First-principles data

intermetallic Zr6Pd2Au (space group I4/mmm), (001) surface
functional: r2SCAN
specific surface energy: 1.5 J/m^2

CaCu2O4 (space group Ibam)
functional: HSE06
calculated VBM–CBM gap: 2.4 eV

Cr3H3SiCO6 (space group P-3)
functional: r2SCAN+U+rVV10
volume per atom: 11 Å³ per atom

Ti7Ge16OsO48 (space group P2)
functional: HSE06
remark: the magnetic order is undecided
maximum local magnetic moment: 1.01 μ_B
magnetic polarization J: 0.03 T

intermetallic Ru9Al7 (space group Pm-3m)
functional: r2SCAN
net magnetization: 0.0 μ_B/atom

K5Th4Ir12Si12 (space group Cmmm)
functional: r2SCAN+rVV10
shear modulus: 19 GPa
elastic modulus: 46 GPa

cesium thorium iridium silicide (CsThIr4Si4) (space group P4/mmm)
functional: r2SCAN+rVV10
calculated VBM–CBM gap: 0.0 eV

Ni2IrGa3 (space group Cmmm)
functional: r2SCAN
formation enthalpy: -0.4 eV per atom

BaPd2Bi2 (space group P21/m), (11-2) surface
functional: r2SCAN+rVV10
specific surface energy: 0.8 J/m^2

ThNi3 (space group Immm), (001) surface
functional: r2SCAN+rVV10
specific surface energy: 1.4 J/m^2

magnesium beryllium nitride (MgBe2N2) (space group P-3m1)
functional: r2SCAN
calculated density: 3.09 g cm⁻³
decomposition energy ΔEd (compound minus competing phases): -93 meV per atom
E_coh per atom: 4.99 eV per atom

τ-boride Ti3Co20B6
functional: r2SCAN
calculated density: 8.04 g cm⁻³
decomposition energy ΔEd (compound minus competing phases): 78 meV per atom
E_coh per atom: 5.27 eV per atom
DOS(EF): 0.57 per eV per atom

Mg2Co5SiB2 (space group P4/mbm), (210) surface, ISPIN = 1
functional: r2SCAN
specific surface energy: 2.6 J/m^2

AlTi4N4 (space group P63/mmc)
functional: r2SCAN
calculated VBM–CBM gap: 0.0 eV

nickel platinum phosphide (NiPt2P6) (space group Pbca)
functional: r2SCAN
shear modulus: 127 GPa
elastic modulus: 306 GPa

Pb3Bi24ThTe12Se12S4 (space group Cm)
functional: r2SCAN+rVV10
calculated density: 7.91 g cm⁻³
decomposition energy ΔEd (compound minus competing phases): 50 meV per atom
E_coh per atom: 3.10 eV per atom
DOS(EF): 0.18 per eV per atom

CsTh2As2P (space group P-3m1), (0001) surface, another cut
functional: r2SCAN
remark: may be polar
specific surface energy: 0.8 J/m^2

niobium silicide (NbSi2) (space group C222)
functional: r2SCAN
formation enthalpy: -0.5 eV per atom
expt.: NbSi2 (hexagonal, P6222): formation enthalpy -138.1 kJ/mol, or -0.4771 eV/atom (298 K)

ordered Sc0.2Al0.8N (space group R3m), Vac_{N}×, N-rich growth conditions
functional: r2SCAN
formation enthalpy: 4.3 eV

HfTi2CN2 (space group P-3m1)
functional: r2SCAN
volume per atom: 11 Å³ per atom

intermetallic Rh2Pd6ZnIn7 (space group Fd-3m)
functional: r2SCAN+rVV10
net magnetization: 0.0 μ_B/atom

aluminum rhodium fluoride (AlRhF6) (space group Fm-3m), (211) surface
functional: r2SCAN
specific surface energy: 1.2 J/m^2

ThCr2Si2-type ScCo2Si2
functional: r2SCAN
volume per atom: 13 Å³ per atom

Mg5O4(OH)F (space group P-3m1)
functional: r2SCAN+rVV10, without spin-orbit coupling, over all directions
electron effective mass: 0.71 mₑ